Calculated properties

| Crystal | Case | Method | Remark | Fermi contact term of the ¹¹⁹Sn hyperfine interaction [MHz] | ¹¹⁹Sn dipolar hyperfine coupling T (A∥ = a_iso + 2T) [MHz] |
|---|---|---|---|---|---|
| tetragonal rutile SnO₂ | yttrium dopant on a tin site (YSn), charge +1, spin 1, about C2v symmetry, nucleus: Sn with 6 O at 2.06 to 2.07 Å, 3.7 Å from the atom with the most spin, mean of 2 alike | PBEsol on HSE06 geometries | not a gapped ground state in this method; the isotropic part lacks core polarization | 16.9 | -0.20 |